{"formula": "unsupported (001) nanosheet comprising 6 cationic layers of m-ZrO2 (P21/c)", "case": "Ta,N co-doped 2×1 cell, 1 Ta on Zr and 1 N on O per 54 Å² cell, bare, dopants in the outermost cation layer", "xc": "PBEsol on r2SCAN+rVV10 geometries", "remark": "the same calculation in r2SCAN+rVV10 missed its lab check", "segregation energy from the film's middle (negative if favorable) [eV per Ta]": -0.616}